Q: What does r²SCAN give for Si at the (101̄2)[12̄10] symmetric tilt grain boundary of hcp Ru (areal solute density 1/0.69 nm⁻²) (remark: not checked against measurements)?
A: The surface binding energy of the solute relative to a substitutional site in bulk Ru, negative for binding, at the most stable site on either fracture surface is -1.66 eV.